The band of the antisymmetric C-H stretch of CH2 bonded to C and N (the lower in wavenumber of 2 such; one mode per cell) at the reacting site before the step (O)2Hf(NEtMe)2* + H2O → (O)2Hf(NEtMe)(OH)* + HNEtMe (earlier: Hf(NEtMe)4 binds at O-H and loses NEtMe as HNEtMe, then the grafted group loses NEtMe as HNEtMe to another O-H) on a-SiO2 (4.1 OH/nm²) (in-plane cell area of 1.5 nm²) was studied in DFT-PBEsol (remark: not checked against measurements; one small patch, and a learned potential made the glass), where its absolute IR intensity A per cell (E-field perpendicular to the surface) equals 0.9 km/mol.